Simulation summary

- BaSrAs (P3m1): r2SCAN+rVV10 mean Bader effective charge QB of Ba 1.06 e, mean Bader effective charge QB of Sr 0.97 e, mean Bader effective charge QB of As -2.02 e
- SrRuN₃ (P2/m): r2SCAN meta-GGA mean Bader effective charge QB of Sr 1.52 e, mean Bader effective charge QB of Ru 0.85 e, mean Bader effective charge QB of N -0.79 e
- Nb₃CSb (Cmcm): r2SCAN meta-GGA mean Bader effective charge QB of Nb 1.03 e, mean Bader effective charge QB of C -1.91 e, mean Bader effective charge QB of Sb -1.19 e
- SrBiNbO₆ (P3̄1c): r2SCAN meta-GGA mean Bader effective charge QB of Sr 1.71 e, mean Bader effective charge QB of Bi 2.62 e, mean Bader effective charge QB of Nb 2.87 e, mean Bader effective charge QB of O -1.20 e
- BaMg₂ (P6₃/mmc): r2SCAN meta-GGA mean Bader effective charge QB of Ba 0.93 e, mean Bader effective charge QB of Mg -0.46 e
- Ta₅Nb₆Rh (Cmmm): r2SCAN meta-GGA mean Bader effective charge QB of Ta -0.05 e, mean Bader effective charge QB of Nb 0.28 e, mean Bader effective charge QB of Rh -1.43 e
- Ti₄VAu₃ (P4/mmm): r2SCAN meta-GGA mean Bader effective charge QB of Ti 1.17 e, mean Bader effective charge QB of V -0.51 e, mean Bader effective charge QB of Au -1.39 e
- Cu₂Zn₃ (P3̄m1): r2SCAN meta-GGA mean Bader effective charge QB of Cu -0.29 e, mean Bader effective charge QB of Zn 0.19 e
- MgHf₃Ni₈ (R3m): r2SCAN meta-GGA mean Bader effective charge QB of Mg 1.56 e, mean Bader effective charge QB of Hf 1.46 e, mean Bader effective charge QB of Ni -0.74 e
- Ag₂HF₃ (P1̄): r2SCAN meta-GGA mean Bader effective charge QB of Ag 0.76 e, mean Bader effective charge QB of H 0.74 e, mean Bader effective charge QB of F -0.75 e
- Ca2NiRh3Ge4 (P-4m2): r2SCAN meta-GGA mean Bader effective charge QB of Ca 1.43 e, mean Bader effective charge QB of Ni -0.20 e, mean Bader effective charge QB of Rh -0.90 e, mean Bader effective charge QB of Ge 0.01 e
- Sc₂HfS₅ (Cmcm): r2SCAN meta-GGA mean Bader effective charge QB of Sc 1.88 e, mean Bader effective charge QB of Hf 2.27 e, mean Bader effective charge QB of S -1.21 e
- Sr₂Pd₂Al (Fdd2): r2SCAN meta-GGA mean Bader effective charge QB of Sr 1.30 e, mean Bader effective charge QB of Pd -1.69 e, mean Bader effective charge QB of Al 0.78 e
- Ba₂PdZn (R3m): r2SCAN+rVV10 mean Bader effective charge QB of Ba 0.78 e, mean Bader effective charge QB of Pd -1.24 e, mean Bader effective charge QB of Zn -0.32 e
- Rb₂MnSnSe₄ (Fddd): r2SCAN+rVV10 mean Bader effective charge QB of Rb 0.83 e, mean Bader effective charge QB of Mn 1.07 e, mean Bader effective charge QB of Sn 1.18 e, mean Bader effective charge QB of Se -0.98 e
- Y₅SnS₄ (I4/m): r2SCAN meta-GGA mean Bader effective charge QB of Y 1.74 e, mean Bader effective charge QB of Sn -2.02 e, mean Bader effective charge QB of S -1.67 e